Calculated properties

At the HSE06 level, the Se-vacancy pair (Se_Si–Vac_Si) in Si-I (remark: another spin is within 0.1 eV) shows a net spin moment (charge 0) of 2 μB.
According to r²SCAN with HSE06 band edges, La2ZnPtO6 in P21/c (remark: only lower bounds) has a p type limit above valence band of 0.57 eV and a n type limit below conduction band of 1.40 eV.
At the r²SCAN+rVV10 with HSE06 band edges level, Sr on Ag's site in AgGa2AsSe2 in I-4m2 (in the growth that favours it most) shows a formation energy with Fermi level at valence band top (charge +1) of 1.20 eV and a formation energy with Fermi level at valence band top (charge 0) of 2.10 eV.
At the r2SCAN level, the Ni₂YbGe₂ (001) surface in I4/mmm (terminated by a half layer of Yb over Ge) shows a work function of 2.39 eV.
According to r2SCAN, the (100) surface of Ho5Mg24 in I-43m (ending in 2 Mg over 2 Ho) has a tensile surface stress averaged over directions of 0.5 N/m.
According to r²SCAN with HSE06 band edges, a N vacancy defect in GaZnON in Pca2₁ (chemical potentials set by the host's decomposition products) (remark: further charges may be stable) has a formation energy with Fermi level at valence band top (charge +3) of -1.24 eV, a formation energy with Fermi level at valence band top (charge +2) of -0.52 eV, a formation energy with Fermi level at valence band top (charge +1) of -0.01 eV and a formation energy with Fermi level at valence band top (charge 0) of 2.64 eV.
According to r2SCAN, a neutral O vacancy defect in Ba₃GeO₅ in I4/mcm (Wyckoff position 16l (0.13, 0.63, 0.34), in the O-rich limit) has a unrelaxed formation energy of 4.79 eV and a change of net moment of 0.0 μB.
According to r2SCAN, the (211) surface of Nd3S4 in I-43d (ending in S over S and Nd and, on the other side, ending in S over Nd) has a mean surface energy of 0.71 J/m² and a mean tensile surface stress averaged over directions of 0.9 N/m.
According to r²SCAN with HSE06 band edges, F replacing O in VTa₉O₂₅ in I4̄ (Wyckoff site 8g, x = 0.18, y = 0.78, z = 0.01) (remark: further charges may be stable) has a unpaired electrons (charge +1) of 0.00 and a unpaired electrons (charge 0) of 1.
At the r²SCAN with HSE06 band edges level, Zr replacing Y in 4M-YSeF (Wyckoff 2e, x = 0.54, y = 0.25, z = 0.37) shows a transition level above valence band (+1/0) of 2.10 eV, a transition level below conduction band (+1/0) of 0.95 eV, a transition level above valence band (0/-1) of 2.71 eV and a transition level below conduction band (0/-1) of 0.35 eV.
At the HSE06 level, the CrNiO₄ (110) surface in Cmcm (terminated by O over Cr and 2 O, from the bulk band edges) shows an electron affinity of 6.89 eV.
According to r²SCAN with HSE06 band edges, Sm on Ca's site in Ca4SiN4 in P21/c (site 4e at 0.05 0.08 0.38, in the growth that favours it most) has a formation energy with Fermi level in mid gap of -0.31 eV.